## Pt₂SSe₃ (P2₁/m, No. 11), 2D sheet, thickness 1 layer
r2SCAN+D3(BJ) results
cleavage energy: 0.4 J m-2

## SnW₂TaS₈ (Cm, No. 8), 2D sheet, thickness 1 layer
r2SCAN+D3(BJ) results
cleavage energy: 0.4 J m-2

## Ni₂MnS₆ (C2/m, No. 12), 2D sheet, 2-layer stack
rVV10 results
cleavage energy: 0.5 J m-2

## Hf₃S₂SeTe₃ (P31m, No. 157), 2D sheet, thickness 1 layer
r2SCAN+D3(BJ) results
cleavage energy: 0.3 J m-2